First-principles data

Calculations on Ta₄Ti₂Ba₇O₂₁ (R3̄m) with r2SCAN yield a vibrational free energy (50 K) of 58 meV/atom, a vibrational free energy (100 K) of 56 meV/atom, a vibrational free energy (200 K) of 44 meV/atom, a vibrational free energy (298 K) of 24 meV/atom, a vibrational free energy (600 K) of -75 meV/atom and a vibrational free energy (1000 K) of -262 meV/atom.
Calculations on CdBiS₂Cl (Pnma) with r2SCAN (remark: without LO-TO splitting) yield a top optical phonon of 315 cm-1.
With r2SCAN+rVV10, we obtain for GaCa₂SbSe₅ (Cmc2₁) (remark: without LO-TO splitting) a top optical phonon of 294 cm-1.
Calculations on conduction electrons in LiYB₄H₁₆ (P4̄2m) with r2SCAN+SOC yield a Seebeck coefficient at 900 K (doping 1e+18 per cm³) of -780 μV/K, a Seebeck coefficient at 900 K (doping 1e+19 per cm³) of -582 μV/K, a Seebeck coefficient at 900 K (doping 1e+20 per cm³) of -384 μV/K and a Seebeck coefficient at 900 K (doping 1e+21 per cm³) of -188 μV/K.